Calculated properties

Mg3Zn5Hf4O16 (P2), (001) surface / DFT (r2SCAN) / surface formation energy 1.28 J/m^2